{"compound": "PdSrO₂", "space_group": "P4/mmm, No. 123", "method": "DFT (PBE)", "mean Fermi velocity [10⁵ m/s]": 2.542, "shear modulus (Hill average) [GPa]": 51.77, "Young's modulus (Hill average) [GPa]": 133.4, "elastic constant C11 [GPa]": 243.5, "elastic constant C12 [GPa]": 125.2, "elastic constant C13 [GPa]": 39.37}